Computed values

Sr₂CdSb₂ (Cmc2₁); GGA-PBEsol; wavenumber of the lowest-lying optical phonon at the Brillouin zone centre (negative if imaginary) 50.99 1/cm